DFT results

In4GaAsSb4 (R3m), neutral Sb vacancy (site 2 of 4), 30-atom cell, from the pure elements
functional: r²SCAN
defect formation energy: 2.49 eV

ZrTaC2 (P3m1), neutral Zr vacancy (site 2 of 3), 36-atom cell, from the pure elements
functional: r²SCAN
defect formation energy: 7.55 eV

Ag1 Bi2 F1 O3 (P2$_1$/m, monoclinic), neutral oxygen vacancy (VO) (next to 3 Bi), 28-site supercell, all Δμ = 0 relative to the elemental phases
functional: SevenNet-0 (machine-learned potential)
defect formation energy: 2.82 eV

In4Ga4P3As5 (P3m1), neutral In-on-As antisite (site 3 of 5), 48-atom cell, from the pure elements
functional: r²SCAN
defect formation energy: 2.38 eV

Co1 Cr8 (I4/mmm, tetragonal), neutral nitrogen at an interstitial site ($\mathrm{N_{i}}$), 27-atom simulation cell, Co-rich chemical potentials
functional: PBEsol
defect formation energy: -1.02 eV

Al3 Co1 Ni2 Ru2 (R3m, rhombohedral), neutral cobalt on the ruthenium site (CoRu) (8-fold site), 32-site supercell, all Δμ = 0 relative to the elemental phases
functional: r2SCAN+rVV10
remark: doubtful: it includes the strain energy of another functional's geometry
defect formation energy: 0.29 eV

RbGaP (C2/m), neutral P interstitial, 36-atom cell, from the pure elements
functional: optB88-vdW
remark: doubtful: it includes the strain energy of another functional's geometry
defect formation energy: 1.31 eV

Ge1 Mo3 Nb3 Sn1 (R3, rhombohedral), neutral germanium on the tin site (GeSn), 32-site supercell, all Δμ = 0 relative to the elemental phases
functional: PBEsol
defect formation energy: -0.76 eV